{"formula": "reaction Ru(CH3)Cp(CO)2* → Ru(CH3)(CO)2* + (Cp)* on Ru(0001) precovered with 10.1 H per nm²", "case": "surface cell area 1.59 nm²", "xc": "optB88-vdW//rev-vdW-DF2", "remark": "the same calculation in rev-vdW-DF2 missed its lab check on clean surfaces' barriers; the search may have missed a lower arrangement of the layer; DFT didn't follow the whole path; the clean surface's value is doubtful; it binds differently on the clean surface", "ETS(covered) − ETS(clean), both relative to the gas phase [eV]": 0.36}